{"compound": "clean RuAl(110)", "system": "ordered monolayer of the thiol C12H10S (R-SH → RS* + ½ H2, R = biphenyl-4-yl), 3.19 molecules/nm², 2 per cell", "method": "rev-vdW-DF2", "remark": "this kind of calculation missed its lab check; r2SCAN+rVV10's magnetism here may be an artefact; such tilts were far too large; a ring has leant over, and binds through its carbons", "mean tilt angle θ of the tails relative to the surface normal [deg]": 47.5}